Computed values

ordered Al0.5Ga1.5Ge2O7 [P1, no. 1]; DFT (r2SCAN); excess enthalpy over a mechanical mixture of C2/c Al2Ge2O7 and C2/c Ga2Ge2O7: 1.344 meV atom⁻¹